Calculated properties

When the TiN/o-HfO2/TiN stack in short circuit ((001)-oriented Pca2_1 film, Ti-terminated (111) electrodes) (8 cation planes thick, rock-salt TiN strained to fit the film, abrupt single-domain model, polarization counted from cubic fluorite, with 1 O added for each outermost cation at its top interface, polarized toward the top interface, planes counted from the interface that the polarization points away from) is calculated with r2SCAN+rVV10 (remark: not checked against measurements), the out-of-plane component of the cation–anion relative polar displacement for cation layer 8 is 0.15 angstrom.
We ran r2SCAN+rVV10 on (0001)-oriented wurtzite AlN between short-circuited titanium-terminated TiN(111) electrodes (8 cation planes thick, rock-salt TiN strained to fit the film, abrupt single-domain model, with 1/3 N removed for each outermost cation at its top interface, polarized away from the top interface, planes counted from the interface that the polarization points away from) (remark: not checked against measurements) and found that its out-of-plane component of the cation–anion relative polar displacement for cation layer 8 is 0.64 angstrom.